With r²SCAN, we obtain for Sb substituting for Se in a sheet of GePtS2Se2 (1 in 12) (remark: doubtful: it includes the strain energy of another functional's geometry) a substitutional energy of 1.38 eV.